Computed values

Calculations on BiPb₂ [P6/mmm, No. 191] with LDA (remark: doubtful) yield an average DOS within approximately ±0.2 eV of the Fermi level of 0.719 states/eV per atom and a mean Fermi velocity ⟨v_F⟩ of 8.919 10⁵ m/s. Experiment gives B (amorphous) a smallest direct gap of 1.38 eV (film, from spectral dependence of imaginary permittivity, optical constants). With HSE06@PBE, we obtain for α-rhombohedral B (ε = +1.5% along [11̄00], all other strain components zero) a theoretical minimum direct band gap of 2.628 eV.